DFT results

rhombohedral ZnMn3O7 (space group R-3, rhombohedral) by r²SCAN (remark: the magnetic order is undecided) => net moment 0.82 μB/atom
rhombohedral Mn3C2 (space group R-3c, rhombohedral) by r²SCAN => net moment 1.35 μB/atom